Calculated properties

Compound	System	Theory	Remark	Effective correlation energy U_eff [eV]
interstitial oxygen in amorphous InGaZnO₄	where the defect of charge 0 is a peroxide species, first O coordinated to Ga at 1.88 Å and Zn at 1.98 Å, second to Zn at 2.02 Å and In at 2.45 Å	HSE06 (relaxed in HSE06)	a learned potential made the glass; not checked against measurements, and a related check on crystals missed; one site in one model; includes a lasting rearrangement of the glass	-0.53